| compound | system | method | remark | transition level above valence band of amorphous InGaZnO4 (+2/+1) [eV] |
|---|---|---|---|---|
| N substituting for O near the a-SiO2/a-InGaZnO4 interface | in the amorphous InGaZnO4, 6.3 Å away from interface 2 | HISS | one site in one model; a metastable level in HSE06; the glass itself may hold the carrier; includes a wider rearrangement of the stack; the same calculation in HSE06 missed its lab check | 2.96 |